When antipolar orthorhombic (Pbca) ZrO2 with Ba on 3.12% of the cation sites and compensating vacancies on 1.56% of the O sites (clamped to the polar phase's (001) plane at 0% biaxial strain, in its own lowest orientation, one quasi-random Zr31BaO63 cell) is calculated with r2SCAN+rVV10, the mean Bader charge on Ba atoms is 1.54 e, the mean Bader charge on Zr atoms is 2.69 e and the mean Bader charge on O atoms is -1.34 e.

When P21/c Hf$_{0.5}$Zr$_{0.5}$O$_2$ with 3.12% of the cations replaced by Ba, charge-balanced by O vacancies at 1.56% site concentration (zero external stress, random alloy modelled by one Zr$_{16}$Hf$_{15}$BaO$_{63}$ SQS) is calculated with r2SCAN+rVV10, the mean Bader charge on Ba atoms is 1.54 e, the mean Bader charge on Hf atoms is 2.72 e, the mean Bader charge on Zr atoms is 2.68 e and the mean Bader charge on O atoms is -1.35 e.

We ran r2SCAN+rVV10 on charge-compensated Ba-doped tetragonal Hf$_{0.5}$Zr$_{0.5}$O$_2$ (P42/nmc) with Ba on 6.25% of cation sites and vacancies on 3.12% of O sites (zero external stress, random alloy modelled by one Hf$_{15}$Zr$_{15}$Ba$_2$O$_{62}$ SQS) (remark: the tetragonal cell is distorted, and is tetragonal only on average) and found that its mean Bader charge on Ba atoms is 1.54 e, its mean Bader charge on Hf atoms is 2.72 e, its mean Bader charge on Zr atoms is 2.69 e and its mean Bader charge on O atoms is -1.36 e.

We ran r2SCAN+rVV10 on vacancy-compensated Ba-doped Pca2₁ Hf$_{0.5}$Zr$_{0.5}$O$_2$, Ba on 3.12% of cation sites and vacancies on 1.56% of O sites ((111) film, ε$_{xx}$ = ε$_{yy}$ = 0%, single SQS cell (Zr$_{16}$Hf$_{15}$BaO$_{63}$)) and found that its mean Bader charge on Ba atoms is 1.53 e, its mean Bader charge on Hf atoms is 2.73 e, its mean Bader charge on Zr atoms is 2.68 e and its mean Bader charge on O atoms is -1.35 e.

When vacancy-compensated Ba-doped Pca2₁ HfO$_2$, Ba on 3.12% of cation sites and vacancies on 1.56% of O sites (coherent with the (001) plane of the polar phase at -2% biaxial strain, in its own most stable orientation, one SQS supercell (Hf$_{31}$BaO$_{63}$)) is calculated with r2SCAN+rVV10, the mean Bader charge on Ba atoms is 1.53 e, the mean Bader charge on Hf atoms is 2.72 e and the mean Bader charge on O atoms is -1.36 e.